{"compound": "substitutional defect Be_Sn in an unsupported 1T-SnS2 sheet one monolayer thick", "method": "rev-vdW-DF2", "remark": "the same atoms are lower as another defect; such values missed their lab check", "(+/2+) level relative to the valence band maximum [eV]": 0.19, "(+/2+) level's depth below the conduction band minimum [eV]": 1.30, "ε(+2/+1) − E_vac [eV]": -6.76, "(0/+) level relative to the valence band maximum [eV]": 0.29, "(0/+) level's depth below the conduction band minimum [eV]": 1.20, "ε(+1/0) − E_vac [eV]": -6.66}
{"compound": "zinc blende GaP", "space_group": "#216", "system": "substitutional Ta on the Ga site", "method": "hybrid DFT (HSE06)", "remark": "spin-orbit coupling matters here, and is left out; less sure for a partly filled d or f shell", "(0/+) level relative to the valence band maximum [eV]": 0.81, "(0/+) level's depth below the conduction band minimum [eV]": 1.45, "(-/0) level relative to the valence band maximum [eV]": 2.09, "(-/0) level's depth below the conduction band minimum [eV]": 0.17}
{"compound": "rhombohedral zinc indium gallium oxide (ZnInGaO4)", "space_group": "#160", "system": "substitutional Mg on the In site", "method": "hybrid DFT (HSE06)", "remark": "the host's gap may be too narrow; not checked against measurements", "(-/+) level relative to the valence band maximum [eV]": 0.47, "(-/+) level's depth below the conduction band minimum [eV]": 2.56}
{"compound": "MgO", "space_group": "Fm-3m", "system": "Na on Mg's site next to a vacancy of O, in its lowest form at each charge", "method": "hybrid DFT (HSE06)", "remark": "not checked against measurements", "(0/+) level relative to the valence band maximum [eV]": 3.14, "pressure coefficient of the energy separation from the VBM up to the (+1/0) level [meV/GPa]": -12, "pressure derivative of the (+1/0) level depth below the conduction-band minimum [meV/GPa]": 77}
{"compound": "zinc-blende GeSi", "space_group": "F-43m", "system": "Sr on Ge's site", "method": "G₀W₀@r²SCAN + r²SCAN relaxation energies", "remark": "not converged with the cell's size; not checked against measurements", "(-/0) level relative to the valence band maximum [eV]": 0.56}
{"compound": "substitutional C at the B site with an adjacent H adatom in a freestanding h-BN monolayer", "method": "hybrid DFT (HSE06)", "remark": "the same atoms are lower as another defect; such values missed their lab check", "(0/2+) level relative to the valence band maximum [eV]": -0.50, "ε(+2/0) − E_vac [eV]": -7.07}
{"compound": "alpha-Ge", "system": "substitutional Cl atom", "method": "hybrid DFT (HSE06)", "remark": "an unsure finite-size correction; spin-orbit coupling matters here, and is left out; a charge may not be stable; not converged with the cell's size; this method missed its lab check", "(-/0) level relative to the valence band maximum [eV]": 0.43, "(-/0) level's depth below the conduction band minimum [eV]": 0.33}
{"compound": "monoclinic ZrO2", "system": "substitutional Cl on the O site adjacent to substitutional N on the O site, in its lowest form at each charge", "method": "DD-r²SCAN", "remark": "its two charges lie on unlike sites or axes; not checked against measurements", "(-/0) level relative to the valence band maximum [eV]": 5.41, "pressure coefficient of the energy separation from the VBM up to the (0/-1) level [meV/GPa]": 14, "pressure derivative of the (0/-1) level depth below the conduction-band minimum [meV/GPa]": -12}